DFT results

[PET-MAD-S 1.6+D3(BJ) (machine-learned potential)] In3Ga3P4Sb2 in Cm: lowest optical phonon at the zone centre (negative if imaginary) = 47.45 cm⁻¹